formula & symmetry & method & real part of the refractive index at 589 nm with the electric field 25° off the a axis & index of refraction along b at a wavelength of 589 nm & index of refraction at 589 nm for light polarized 27° from the c-axis \\
\hline
KBiP2S6 & P21 & r²SCAN shifted to the HSE06 gap + spin-orbit coupling & 2.71 & 2.75 & 2.84 \\